First-principles data

Calculations on Al$_{4}$Ga$_{12}$AsN$_{13}$P$_{2}$ (P3m1, No. 156) (long dopant–dopant distance) with TM (remark: doubtful: it includes the strain energy of another functional's geometry) yield an E$_{int}$ of the pair (< 0 for attraction) of -1.370 eV.

Calculations on Sc$_{4}$B$_{7}$C (P6/mmm, No. 191) (long dopant–dopant distance) with PET-MAD-S 1.6 (machine-learned potential) yield an E$_{int}$ of the pair (< 0 for attraction) of 0.160 eV.

Calculations on Sn$_{5}$AlZr$_{10}$ (C2/m, No. 12) (two solute atoms near each other) with SevenNet-l3i5 (machine-learned potential) yield an E$_{int}$ of the pair (< 0 for attraction) of -0.107 eV.

Calculations on GaCd$_{4}$P$_{7}$ (P1, No. 1) (two solute atoms near each other) with r²SCAN (remark: doubtful) yield an E$_{int}$ of the pair (< 0 for attraction) of -0.006 eV.